Computed values

Task: estimate the r²SCAN-D4/SMD//B3LYP-D4 result for the breaking of the In-As bond in a cluster model of InAs, In(OH)2(H2O)-AsH2, on reaction with HBr in the aqueous phase (3 extra explicit H2O, [preassociated etchant] = 1 M, via initial coordination of the entering group to the metal) (remark: this method missed its lab check; includes the metal's uptake of water; the metal may hold too few waters).
Answer: ΔG(separated reactants → product complex) at 25 °C -13.3 kJ mol⁻¹

Task: estimate the r²SCAN + Boltzmann transport result for L12 ZrRh3 (remark: this method missed its lab check).
Answer: electron mean free path at 295 K, ρλ/ρ_ph 6.26 nm and current-weighted electron mean free path at 295 K 7.41 nm

Q: What does PBE0-D3(BJ)//ωB97X-D3(BJ) give for Cl⁻ formation from gas-phase LuCl by electron attachment with loss of atomic Lu (remark: not checked against measurements; includes a large, rough spin-orbit shift; an atom's spin-orbit lowering may be too small)?
A: The 0 K thermochemical limit for the reaction is 2.01 eV.

Task: estimate the rev-vdW-DF2 result for gamma-ZrH [#131] (remark: not checked against measurements).
Answer: enthalpy of formation -0.4 eV/atom

Task: estimate the rev-vdW-DF2 result for the band of the antisymmetric C-H stretch of CH2 bonded to two C (mixed with the antisymmetric C-H stretch of CH2 bonded to C and Si; antisymmetric C-H stretch of CH3 bonded to C; one mode per cell) at the reacting site after the step N-H* + Si(nPr)Cl3 → N-Si(nPr)Cl2* + HCl on (0001)-oriented β-Si3N4 with 6.0 NH2 and 6.0 NH surface species per nm² (computational cell 1.5 nm² in area) (remark: the product may have lower forms).
Answer: avg. bond length (stretching bonds) 1.103 Å

Task: estimate the ωB97M(2) with measured sublimation enthalpies and rev-vdW-DF2's formation energy of the solid result for the reaction Rh(C2H4)2Cp(g) + Al(N(CH3)2)3(g) → RhAl(s) + CpH(g) + 2 CH3NCH2(g) + 2 C2H4(g) + HCN(g) + H2(g) + CH4(g) (remark: the same calculation in ωB97M-V missed its lab check).
Answer: 298 K reaction enthalpy 2.30 eV

Task: estimate the LAK + Landauer transport result for Sn in bcc Mo (at the Σ3 (110) twist GB) (replacing Mo, 2.37 solute atoms per nm²) (remark: the same calculation in r2SCAN missed its lab check on pure metals' clean boundaries; may not be converged).
Answer: solute-induced increase in specific grain boundary resistance 0.295 fΩ m², area-normalized resistance 1.09 fΩ m², average reflection probability R 54.7 % and Landauer–Büttiker conductance per unit area 0.5035 ×10¹⁵ S/m²

Q: What does r²SCAN give for an O atom (bonded to 3 In; to 3 In and 1 Zn without the defect; 3.38 Å from the defect) at interstitial H (charge -1; as a hydroxyl; nearest metals Zn at 2.5 Å, Zn at 2.5 Å, Zn at 2.6 Å, In at 2.7 Å and In at 2.7 Å) in amorphous multicomponent oxide with In, Ga and Zn cations in a mole ratio of 2:1:3 (remark: not checked against measurements; a learned potential made the glass; metals trap two of the electrons, and in HSE06 such forms are almost never as stable as charge +1; includes a lasting rearrangement of the glass; without the cell's charged background, about 0.2 eV higher per unit of positive charge; with the core hole its sign may differ)?
A: The O 1s XPS binding energy shift (initial-state approximation) referenced to the mean of all O sites in the defect-free film is -0.36 eV and the ΔE_B(O 1s, initial state) with respect to the same site in the defect-free cell is -0.26 eV.

Task: estimate the r²SCAN+SOC + Boltzmann transport with a constant mean free path result for YNiGa2 [#63] (r2SCAN-relaxed structure, a < c < b) (remark: the same calculation in r2SCAN missed its lab check; so anisotropic that a polycrystal's value can lie far from the mean).
Answer: n_H(295 K) from the magnitude of the mean Hall coefficient 2.51 ×10²² cm⁻³ and Hall mobility per nanometre of carrier mean free path (T = 295 K) 1.40 cm² V⁻¹ s⁻¹

Task: estimate the CCSD(T)//ωB97X-D3(BJ) result for the SiFBrI + Br channel of gas-phase SiFBr2I dissociation (remark: not checked against measurements).
Answer: BDE(0 K) 3.85 eV

Q: What does r²SCAN+rVV10 give for a single Ru adatom on one layer of pseudomorphic Co on Cu(111) (remark: not checked against measurements; the search for paths was incomplete; the added element's arrangement is assumed)?
A: The hopping barrier along the easiest diffusion direction is 0.045 eV.

Q: What does DD-RSH-CAM give for platinum on the zirconium site in ferroelectric orthorhombic ZrO2 (remark: spin-orbit coupling matters here, and is left out; less sure for a partly filled d or f shell; a charge may not be stable)?
A: The (0/−1) defect level above the top of the valence band is 3.42 eV, the (0/−1) defect level below the bottom of the conduction band is 3.04 eV, the (−1/−2) defect level above the top of the valence band is 3.46 eV and the (−1/−2) defect level below the bottom of the conduction band is 3.01 eV.

Task: estimate the LC-ωPBE-D3(BJ)/SMD//B3LYP-D4 result for the aqueous cleavage of the Si-O bond of Si(CH3)3-OSiH3 (a cluster model of a low-k organosilicate) by NH2OH (by its O) (extra explicit waters: 3, etchant: 1 M, mechanism: associative) (remark: this method missed its lab check; the change with temperature is unreliable).
Answer: lg(k/s⁻¹) per bond from Eyring theory at 80 °C and c(etchant) = 1 mol/L -4.9

Task: estimate the ωB97M-V/SMD//B3LYP-D4 result for the third transition state in the aqueous cleavage of the Si-N bond of Si(NHSiH3)(OH)2-NHSiH3 (a cluster model of silicon nitride) by acid hydrolysis with H3O⁺ (3 further explicit waters, etchant at 1 mol/L, associative path; at this point: H transfer).
Answer: bond order (Wiberg) of the Si–N linkage to the departing fragment 0.62, IAO charge on the central Si atom 1.81 e and IAO atomic charge on the departing N atom -1.07 e

Task: estimate the ωB97X-D3(BJ) result for gaseous InH2(NiPr2)⁻ (doublet, anion of: (diisopropylamido)dihydridoindium).
Answer: In–H distance (center to ligand) 1.789 Å, In–N distance 2.156 Å, angle between two In–H bonds 112 °, minimum bond angle θ(H–In–N) 105 ° and maximum H–In–N valence angle 108 °

Q: What does PBEsol on rescaled r²SCAN geometries give for interstitial N in CuAl2 [I4/mcm] (most stable site, N next to 4 Al, N taken from NH3 with release of H2) (remark: not checked against measurements)?
A: The solution energy E_sol excluding zero-point energy is -0.06 eV and the ZPE-corrected solution energy (ZPE from r2SCAN) is -0.46 eV.

Task: estimate the PBEsol ΔSCF on r²SCAN+rVV10 geometries result for a C atom (bonded to 2 C and N) of intact adsorbed aniline on amorphous Al2O3 with 7.2 F atoms/nm² (surface coverage 0.90 nm⁻²) (remark: its lab check passed, but had no case like this; one small patch, and a learned potential made the glass; the surface is metastable, as it has a lower form; a bond of the surface opens).
Answer: C 1s BE (vs. E_vac of the adsorbate-free surface, one-point calibration to experiment) 292.26 eV

Task: estimate the r²SCAN result for polar orthorhombic (Pca21) Hf0.5Zr0.5O2 (film orientation (001), biaxial strain +2%, alloy model: one Hf16Zr16O64 SQS, domain state: single, tensor axes: 1 = long axis, 3 = P direction from the fluorite reference) (remark: not checked against measurements).
Answer: effective thin-film piezoelectric coefficient d33,f (substrate-clamped, along the surface normal) -5.87 pm/V

Q: What does r²SCAN with half a core hole give for an O atom (neighbours Zn at 2.01 Å (which has 4 O), Zn at 2.02 Å (4 O), Zn at 2.05 Å (4 O), Zn at 2.07 Å (4 O); 1.93 Å from the defect) at an O vacancy (charge +2; the missing O was bonded to 4 Zn; nearest metals Zn at 2.0 Å, Zn at 2.1 Å, Zn at 2.2 Å, Zn at 2.8 Å and Zn at 3.3 Å) in amorphous multicomponent oxide with In, Ga and Zn cations in a mole ratio of 1:1:4 (remark: such values missed their lab check; a learned potential made the glass)?
A: The defect-induced shift of the same atom's O K-edge onset is -0.24 eV and the O K-edge XANES centroid shift (same atom, with defect minus without) is 0.02 eV.

Q: What does r²SCAN+rVV10 give for vacancy-compensated In-doped Pca2₁ HfO2, In on 18.8% of cation sites and vacancies on 4.69% of O sites (cell and ions relaxed to zero stress, single Hf26In6O61 SQS cell)?
A: The Born effective charge Z* of In (average) is 3.54 e, the Born effective charge Z* of Hf (average) is 5.12 e and the Born effective charge Z* of O (average) is -2.53 e.

Q: What does optB88-vdW//rev-vdW-DF2 give for AlH2F adsorbed on the Al/Ir termination of IrAl(110) (remark: the same calculation in rev-vdW-DF2 missed its lab check on binding energies; a bond is so stretched that an adsorbate may be little more than its pieces)?
A: The adsorption free energy in the harmonic approximation at 200 °C and 10 Pa is -2.07 eV, the adsorption free energy in the harmonic approximation at 300 °C and 10 Pa is -1.82 eV and the adsorption free energy in the harmonic approximation at 400 °C and 10 Pa is -1.58 eV.

Task: estimate the HSE result for Cu on Zn's site in wurtzite ZnO [P63mc] (charge +1, spin 1, about C1 symmetry, nucleus: O with 1 Cu at 1.88 Å and 3 Zn at 2.00 to 2.05 Å, 1.88 Å from the atom with the most spin).
Answer: ¹⁷O A-tensor eigenvalue of smallest magnitude 0.63 MHz, ¹⁷O principal hyperfine coupling constant (middle by magnitude) -7.16 MHz, largest-magnitude principal value of the ¹⁷O hyperfine tensor -45.7 MHz and core correction A_1c to the ¹⁷O Fermi-contact hyperfine coupling 15.2 MHz

Q: What does GGA-PBEsol give for the band of the O-H stretch of hydrogen-bonded OH bonded to two Hf (the higher in wavenumber of 2 such; one mode per cell) at the reacting site before the step (O)2HfCl2* + H2O → (O)2HfCl(OH)* + HCl (earlier: HfCl4 binds at O-H and loses Cl as HCl, then the grafted group loses Cl as HCl to another O-H) on hydroxylated m-HfO2(-111) with 2.3 terminal and 2.3 bridging OH groups per nm² (computational cell 1.3 nm² in area) (remark: not checked against measurements; rough, from few k-points)?
A: The IR intensity per cell summed over both in-plane directions is 1500 km/mol.

Q: What does r²SCAN give for an In atom (bonded to 5 O; to 6 O without the defect; 3.22 Å from the defect) at interstitial H (charge +1; as a hydroxyl; nearest metals Ga at 2.5 Å, In at 2.6 Å, In at 2.6 Å, Zn at 2.8 Å and In at 2.9 Å) in amorphous multicomponent oxide with In, Ga and Zn cations in a mole ratio of 2:1:1 (remark: such values missed their lab check, which had only other elements; a learned potential made the glass)?
A: The C_Q(¹¹⁵In) is 394 MHz and the η (EFG) is 0.69.

Task: estimate the r²SCAN+rVV10 result for wurtzite-structure Al0.75Sc0.25N containing 2.08 at.% magnesium and 2.08 at.% hafnium relative to total cations (cell and ions relaxed to zero stress, single Al34Sc12HfMgN48 SQS cell).
Answer: mean Born effective charge of Hf, ⊥ c 3.71 e, average Born effective charge of Hf along the c axis 4.24 e, mean Born effective charge of N, ⊥ c -2.71 e and average Born effective charge of N along the c axis -2.87 e

Q: What does optB88-vdW on rev-vdW-DF2 geometries give for an ordered monolayer of the thiol C4H10S (R-SH → RS* + H*, R = butyl, H* on a surface anion) on bare rutile SnO2(110) (coverage 2.33 molecules nm⁻², 1 per surface cell) (remark: not checked against measurements; sensitive to the slab's thickness)?
A: The ΔE_rxn per molecule (vs uncoated surface + gas, negative if favourable) is -2.44 eV.

Task: estimate the optB88-vdW//rev-vdW-DF2 result for the elementary step CH3CH* + * → CH3C* + H* on RuAl(100) with Al termination (remark: the same calculation in rev-vdW-DF2 missed its lab check).
Answer: transition-state energy relative to the adsorbed reactant 1.52 eV

Task: estimate the harmonic transition-state theory on RPBE//rev-vdW-DF2 result for the elementary step Ru(C2H5)* + * → Ru* + C2H5* on Ru(0001).
Answer: base-10 logarithm of the forward reaction rate constant in s⁻¹ at 200 °C 2.7, base-10 logarithm of the forward reaction rate constant in s⁻¹ at 300 °C 4.3, base-10 logarithm of the forward reaction rate constant in s⁻¹ at 400 °C 5.5 and base-10 logarithm of the per-site reverse rate constant in s⁻¹ at 300 °C and unit coverages 8.5

Q: What does optB88-vdW//r²SCAN+rVV10 give for the reaction Mo(NtBu)2(NMe2)2 → Mo(NtBu)2(NMe2)* + NMe2* (Mo(NtBu)2(NMe2)2 = bis(tert-butylimido)bis(dimethylamido)molybdenum) at a full inhibitor layer of butanethiol (bound by BuSH → C4H9* + S* + ½ H2; 2.7 per nm²), less one molecule per cell, on clean W(110) (1.48 nm² of surface per supercell) (remark: not checked against measurements)?
A: The transition-state energy relative to the separated reactants is -0.56 eV, the activation energy E_a referenced to the adsorbed state is 0.74 eV, the E_TS(inhibited) − E_TS(uninhibited), each at its best site is 4.24 eV and the reaction energy to the adsorbed products, relative to the separated reactants is -0.79 eV.

Task: estimate the ωB97M-V//ωB97X-D3(BJ) result for the gas-phase dissociation Ti(SMe)4⁺ (rearranged) → Ti(SMe)3⁺ + SMe (remark: not checked against measurements).
Answer: reaction energy for dissociation at 0 K 1.81 eV

Task: estimate the r²SCAN result for Cu substituting for Co at the coincidence interface of Si-terminated CoSi2(111) with N-terminated WC-type TaN(0001) (substituting on the most compressed Co site, one solute atom per 0.86 nm², matched at 7:12 surface cells, rotated by 10.9°, TaN strained by -2.2% and -2.2%) (remark: not checked against measurements; an idealized interface, with no sites tried inside the TaN; a lower structure may exist; the clean interface may be only metastable).
Answer: E_seg relative to a substitutional site in bulk CoSi2 (negative if bound) 0.23 eV

Q: What does r²SCAN+rVV10//rev-vdW-DF2 give for CNC(CH3)NC adsorbed on Ni(111) (remark: the same calculation in rev-vdW-DF2 missed its lab check)?
A: The formation energy taking CH4(g), NH3(g) and H2(g) as reference states is 5.89 eV.